| crystal | system | functional | remark | result |
|---|---|---|---|---|
| GeO2 layer on the (001) surface of germanium | Ge dangling bond (backed by three Ge) (charge 0; spin moment 1 μB; 1.4 Å into the Ge from the interface; nearest its centre are Ge at 0.0 Å, Ge at 2.5 Å and Ge at 2.5 Å) in a stack | PBEsol on HSE06 geometries | atoms' shifts narrowly missed their lab check; one small model of the interface | initial-state Ge 2p XPS shift produced by the defect at a single atomic site 3.5 Å from its center 0.04 eV; initial-state O 1s XPS shift produced by the defect at a single atomic site 3.5 Å from its center 0.07 eV; change in Ge 2p binding energy on introducing the defect (initial-state model, 2-atom average at 3.7 Å from the defect centre) 0.01 eV; change in Ge 2p binding energy on introducing the defect (initial-state model, 2-atom average at 4.0 Å from the defect centre) -0.01 eV; initial-state O 1s XPS shift produced by the defect at a single atomic site 4.1 Å from its center 0.00 eV; mean defect-induced chemical shift of the germanium 2p binding energy (initial state, 2 atoms, lower-valued of 2 environments at 4.2 Å from the defect centre) -0.01 eV |
| HfO2/SiO2 on strained Si0.5Ge0.5(001) lattice-matched in plane to Si | Si dangling bond (backed by two Si and one Ge) (charge 0; spin moment 1 μB; 0.6 Å into the Si0.5Ge0.5 from the Si0.5Ge0.5/SiO2 interface at the channel's upper face; nearest its centre are Si at 0.0 Å, Si at 2.4 Å and Ge at 2.4 Å) in a stack | PBEsol on HSE06 geometries | atoms' shifts narrowly missed their lab check; one small model of the interface; the alloy is an ordered stand-in | initial-state Ge 2p XPS shift produced by the defect at a single atomic site 4.2 Å from its center 0.00 eV; initial-state O 1s XPS shift produced by the defect at a single atomic site 4.3 Å from its center -0.02 eV |
| Al2O3 layer on the (001) surface of germanium | Ge dangling bond (backed by three Ge) with N in place of the Ge (charge 0; 1.2 Å into the Ge from the interface; nearest its centre are N at 0.0 Å, Ge at 1.9 Å and Ge at 1.9 Å) in a stack | PBEsol on HSE06 geometries | atoms' shifts narrowly missed their lab check; one small model of the interface | initial-state Ge 2p XPS shift produced by the defect at a single atomic site 3.7 Å from its center -0.01 eV; mean defect-induced chemical shift of the germanium 2p binding energy (initial state, 2 atoms, lower-valued of 2 environments at 4.0 Å from the defect centre) 0.01 eV; defect-induced Ge 2p core-level binding energy shift (initial-state approximation, single atom at 4.0 Å from the defect centre, higher-valued of 2 groups there) 0.08 eV; initial-state Ge 2p XPS shift produced by the defect at a single atomic site 4.1 Å from its center -0.01 eV; initial-state O 1s XPS shift produced by the defect at a single atomic site 4.1 Å from its center -0.06 eV; initial-state O 1s XPS shift produced by the defect at a single atomic site 4.2 Å from its center -0.05 eV |